compound, system, method, remark, result
α-cristobalite SiO2(101) with 4.9 single silanols per nm², "band of the O-H stretch of hydrogen-bonded OH bonded to Si (the lower in wavenumber of 2 such; one mode per cell) at the reacting site after the step O-H* + Hf(OMe)4 → O-Hf(OMe)3* + MeOH, 1.6 nm² cell", r²SCAN+rVV10, the product may have lower forms, "d_avg of the bonds involved in the stretching mode 0.986 angstrom; interatomic force constant along the bond axis, from the Cartesian Hessian 38.3 eV/Å²; H···O hydrogen bond distance 1.77 angstrom"
β-Si3N4(0001) with NH2 and NH coverages of 6.0 and 6.0 nm⁻², "band of the antisymmetric N-H stretch of weakly hydrogen-bonded NH2 bonded to Si (5 modes per cell) at the reacting site after the step N-H* + MoCl5 → N-MoCl4* + HCl, 1.5 nm² surface cell", rev-vdW-DF2, the product may have lower forms, d_avg of the bonds involved in the stretching mode 1.020 angstrom
bare Ru(0001), "band of the S-C stretch of CH2 bonded to C and S (mixed with the skeletal bend at Ru bonded to 9 Ru and S; one mode per cell) at the reacting site after the step EtSH → SEt* + H* (EtSH dissociates at a bond to H), 1.0 nm² cell", PBEsol, the product may have lower forms, d_avg of the bonds involved in the stretching mode 1.834 angstrom
bare p(2x2) Si(100) slab with buckled Si–Si dimers, "band of the Si-N stretch of N bonded to two C, Hf and Si (mixed with the skeletal bend at N bonded to two C, Hf and Si; one mode per cell) at the reacting site after the step Hf(NEtMe)4 → Hf(NEtMe)3* + NEtMe*, 1.2 nm² surface cell", r²SCAN+rVV10, the product may have lower forms, "d_avg of the bonds involved in the stretching mode 1.867 angstrom; interatomic force constant along the bond axis, from the Cartesian Hessian 8.6 eV/Å²; participation of the named motion in the band 36 %"
hydroxyl-terminated α-Al2O3(0001) (15.3 μ-OH/nm²), "band of the O-H stretch of OH bonded to two Al (the lower in wavenumber of 2 such; one mode per cell) at the reacting site before the step O-H* + SiMe3Cl → O-SiMe3* + HCl, 1.4 nm² surface cell", PBEsol, -, d_avg of the bonds involved in the stretching mode 0.973 angstrom
AlN(0001) with NH2 and NH3 coadsorbed in a 3:1 ratio and occupying all top-layer Al sites, "band of the less bonded N-H stretch of hydrogen-bonded NH2 bonded to Al (3 modes per cell), 1.0 nm² surface cell", rev-vdW-DF2, the slab has an unscreened polarization field, d_avg of the bonds involved in the stretching mode 1.023 angstrom
"H-saturated Ge(100)-2×1 (two H per dimer, one on each Ge)", "band of the Ge-H stretch of GeH bonded to three Ge (5 modes per cell) at the reacting site before the step Ge-H* + Hf(NEtMe)4 → Ge-Hf(NEtMe)3* + HNEtMe, 1.3 nm² surface cell", PBEsol, -, d_avg of the bonds involved in the stretching mode 1.550 angstrom
hydroxylated (111) facet of bixbyite-structured Y2O3 with 3.1 bridged OH groups/nm², "band of the O-H stretch of OH bonded to three Y (6 modes per cell), 1.9 nm² surface cell", rev-vdW-DF2, -, d_avg of the bonds involved in the stretching mode 0.971 angstrom
hydroxylated (111) facet of bixbyite-structured In2O3 with 3.4 bridged OH groups/nm², "band of the Hf-O stretch of OH bonded to Hf and In (mixed with the In-O stretch of OH bonded to Hf and In; skeletal bend at In bonded to six O; one mode per cell) at the reacting site after the step O-H* + HfCl4 → O-HfCl3* + HCl, 1.8 nm² surface cell", r²SCAN+rVV10, the product may have lower forms, "d_avg of the bonds involved in the stretching mode 2.129 angstrom; interatomic force constant along the bond axis, from the Cartesian Hessian 6.9 eV/Å²; participation of the named motion in the band 38 %"
hydroxylated (-111) surface of monoclinic HfO2 with 2.3 terminal OH/nm² and 2.3 bridging OH/nm², "band of the symmetric Hf-O stretch of OH bonded to two Hf (mixed with the symmetric Hf-O stretch of O bonded to two Hf; skeletal bend at Hf bonded to two Cl and three O; one mode per cell) at the reacting site before the step (O)2HfCl2* + H2O → (O)2HfCl(OH)* + HCl (earlier: HfCl4 binds at O-H and loses Cl as HCl, then the grafted group loses Cl as HCl to another O-H), 1.3 nm² surface cell", PBEsol, -, d_avg of the bonds involved in the stretching mode 2.114 angstrom